Computed values

Calculations on Sb on Si's site next to a vacancy of Si in diamond cubic Si (Fd-3m) (net spin 1 μB at charge 0 and 0 μB at charge -1, in a metastable form at charge 0) with HISS (remark: the spin is unsure; may be a broken-symmetry spin state; it has rearranged away from the named sites; a lower electronic state was found; other motions may carry the capture; the carrier moves to other atoms on the way, and a lower barrier may exist; one vibration describes it poorly; the carrier changes its orbital on the way; such barriers missed their lab check, and real ones can be far lower) yield a Marcus barrier height for hole trapping at the defect with charge -1 of 0.22 eV.